With DFT (PBEsol), we obtain for AlIn2GaAs2P2 (space group Cmm2) an energy of mixing from AlIn2GaAs4 and AlIn2GaP4 in the P-42m structure of 6.514 meV/atom.
Calculations on monoclinic AlAs3GaIn2P (space group Cm) with DFT-LDA (remark: doubtful: it includes the strain energy of another functional's geometry) yield an energy of mixing from AlIn2GaAs4 and AlIn2GaP4 in the P-42m structure of 4.182 meV/atom.
Calculations on monoclinic AlAsGaIn2P3 (space group Cm) with DFT (PBEsol) yield an energy of mixing from AlIn2GaAs4 and AlIn2GaP4 in the P-42m structure of 4.958 meV/atom.